According to HISS, a neutral scandium vacancy defect in ScCoZn (P31m) (27-atom simulation cell) has a density of states within about 0.4 eV of the Fermi level of 0.366 states/eV per atom, a spin polarisation near the Fermi level of -1.29 %, a net spin moment of the cell of 11.73 μB and a largest spin moment on one atom of 1.928 μB.

At the DFT (r2SCAN) level, Cu substituting for Ni in Ni2HfGe2 (I4/mmm) (10% Cu) shows a density of states within about 0.4 eV of the Fermi level of 0.509 states/eV per atom.

At the rMS-RPBEl level, K3HfNb2O9 (P-3m1) shows a density of states within about 0.4 eV of the Fermi level of 0.391 states/eV per atom.

According to DFT-PBEsol, Pt substituting for Pd in SrMgPdAg (R3m) (1 in 8) has a density of states within about 0.4 eV of the Fermi level of 0.382 states/eV per atom.

According to MS-PBEl, a neutral Sr vacancy in Sr2CaLaIr (P4/mmm) (30-atom cell) has a density of states within about 0.4 eV of the Fermi level of 0.876 states/eV per atom.

According to DFT-PBEsol, LiTiPtAl (P4/nmm) has a density of states within about 0.4 eV of the Fermi level of 0.516 states/eV per atom.

At the rVV10 level, the neutral palladium self-interstitial in UPdSb2 (P4/nmm) (32-atom simulation cell) shows a density of states within about 0.4 eV of the Fermi level of 1.404 states/eV per atom, a spin polarisation near the Fermi level of -2.54 %, a net spin moment of the cell of 0.673 μB and a largest spin moment on one atom of 2.146 μB.

At the DFT (r2SCAN) level, NiCu15 (P-6m2) shows a density of states within about 0.4 eV of the Fermi level of 0.352 states/eV per atom.

According to SG4, substitutional indium on the silver site (site 1 of 2) in TiAg3Zn12 (P4/mmm) (1/6 substitution) has a density of states within about 0.4 eV of the Fermi level of 0.351 states/eV per atom.

At the hybrid DFT (HSE06) level, neutral carbon on the nitrogen site (site 3 of 7) in Nb3Mo5CN7 (Pm) (32-atom simulation cell) shows a density of states within about 0.4 eV of the Fermi level of 0.230 states/eV per atom.

According to DFT (LDA), P substituting for S (site 3 of 4) in PtSSe (P3m1) (25% P) has a density of states within about 0.4 eV of the Fermi level of 0.239 states/eV per atom.

At the DFT (LDA) level, neutral lanthanum on the aluminum site (site 2 of 4) in LaCu4Al8 (Immm) (26-atom simulation cell) shows a density of states within about 0.4 eV of the Fermi level of 0.353 states/eV per atom.